[r²SCAN] ordered Hf0.5Zr0.5O2 in Pc, No. 7, Ti–Mg complex (TiHf–MgHf), polar orthorhombic phase, alternating Hf/Zr (001) layers, charge state -2: Bader charge of O (one atom 0.9 Å from the defect's centre) = -1.21 e, Bader charge of O (one atom 2.1 Å from the defect's centre) = -1.33 e, Bader charge of O (one atom 2.4 Å from the defect's centre) = -1.36 e, Bader charge of O (one atom 2.5 Å from the defect's centre) = -1.28 e, Bader charge of O (one atom 2.6 Å from the defect's centre) = -1.31 e, Bader charge of O (one atom 2.8 Å from the defect's centre) = -1.31 e
[r2SCAN on r2SCAN+rVV10 geometries] α-cristobalite SiO2(101) with 4.9 single silanols per nm², O atom (in C13H17O4Zr; bonded to C and O; accepting an H bond from O; one of 2 alike) of the adsorbed product of the step O-Zr(MeCp)2(OMe)* + O3 → O-Zr(MeCp)(OMe)(MeCpO3)* (earlier: Zr(MeCp)2Me(OMe) binds at O-H and loses Me as CH4), coverage 0.61 per nm² (remark: the product may have lower forms): Bader charge of O (ground state) = -0.58 e
[r2SCAN on r2SCAN+rVV10 geometries] unfunctionalized (0001) face of hexagonal La2O3, surface O atom (bonded to 4 La; 0.8 Å below the adsorbate-free surface's top heavy atom) beside intact adsorbed HfCl4, at a coverage of 0.83/nm² (remark: a little less sure, as it converged slowly): Bader charge of O (with the core hole, counting its charge) = -0.84 e
[r²SCAN] cubic Y2O3 in Ia-3, Ge on Y's site next to Zr on Y's site, charge 0, on the Y site with 6 O at 2.28 Å and the Y site with 6 O at 2.25 to 2.33 Å, atom: O with 1 Zr at 2.10 Å and 2 Y at 2.20 to 2.21 Å, 2.1 Å from the defect: Bader charge of O (ground state) = -1.39 e, change in the Bader charge of O (from the perfect crystal) = 0.08 e
[r²SCAN] monoclinic hafnium(IV) oxide in P21/c, No. 14, Cu–Sc complex (Cu_{i}–Sc_{Hf}), q = -2: Bader charge of O (one atom 3.1 Å from the defect's centre) = -1.35 e, Bader charge of O (mean over 2 atoms 3.2 Å from the defect's centre, the lower in value of 2 sorts there) = -1.33 e, Bader charge of O (one atom 3.2 Å from the defect's centre, the higher in value of 2 sorts there) = -1.30 e, Bader charge of Hf (one atom 3.3 Å from the defect's centre) = 2.61 e, Bader charge of Hf (one atom 3.6 Å from the defect's centre) = 2.46 e, Bader charge of O (one atom 3.6 Å from the defect's centre) = -1.35 e
[r2SCAN on r2SCAN+rVV10 geometries] bare α-Al2O3(0001), surface O atom (bonded to H and 3 Al; 0.1 Å below the adsorbate-free surface's top heavy atom) beside the adsorbed product of the step NH3 → NH2* + H* (NH3 dissociates at a bond to H), coverage 0.73 per nm² (remark: the product may have lower forms): Bader charge of O (ground state) = -1.55 e, Bader charge of O (with the core hole, counting its charge) = -0.97 e
[r2SCAN on r2SCAN+rVV10 geometries] pristine (-111) facet of m-ZrO2, surface O atom (bonded to 3 Zr, and to Si of the adsorbate; 0.4 Å below the adsorbate-free surface's top heavy atom) beside intact adsorbed Si(OEt)4, at a coverage of 0.75/nm²: Bader charge of O (ground state) = -1.47 e, Bader charge of O (with the core hole, counting its charge) = -0.89 e